Simulation summary

γ-AlTi [P4/mmm] | revPBE+D3 | spin moment per Ti atom: 0.00 μ_B
cubic Ni<sub>2</sub>OTi<sub>4</sub> [Fd-3m] | DFT-PBE | spin moment per Ti atom: 0.15 μ_B | spin moment per Ni atom: 0.08 μ_B
CsCl-type CoTi | OFR2 | spin moment per Ti atom: 0.09 μ_B | spin moment per Co atom: 1.12 μ_B
Ti5Si3 [P63/mcm] | rev-vdW-DF2 | spin moment per Ti atom: 0.00 μ_B
Pd2TiIn [Fm-3m] | MS2 | spin moment per Ti atom: 0.00 μ_B
B19 PdTi [Pmma] | hybrid DFT (HSE06) | spin moment per Ti atom: 0.95 μ_B
half-Heusler CoSnTi | r2SCAN+D4 | spin moment per Ti atom: 0.00 μ_B | spin moment per Co atom: 0.98 μ_B
CdI2-type Cl<sub>2</sub>Ti [P-3m1] | rev-vdW-DF2 | spin moment per Ti atom: 0.00 μ_B
orthorhombic BrOTi [Pmmn] | LAK | spin moment per Ti atom: 0.68 μ_B
rhombohedral F<sub>3</sub>Ti | r2SCANh | spin moment per Ti atom: 0.72 μ_B
hexagonal GaTi<sub>2</sub> [P6<sub>3</sub>/mmc] | r2SCAN+rVV10 | spin moment per Ti atom: 1.02 μ_B
TiNiSb [F-43m] | vdW-DF3-opt2 | spin moment per Ti atom: 0.00 μ_B